Computed values

At the DFT-r2SCAN level, a metal with a share of the trapped electrons at interstitial H (charge -1; with two electrons trapped on metals) in amorphous In-Ga-Zn oxide (In:Ga:Zn = 2:1:1) (remark: such values missed their lab check, which had only other elements; a learned potential made the glass; most sites may ionize in a larger cell; some sites aren't minima in HSE06; most sites include a lasting rearrangement of the glass; most sites are probably less stable than at charge +1) shows a ¹¹⁵In C_Q magnitude (mean of the 7 sites with 5 O neighbors) of 238 MHz.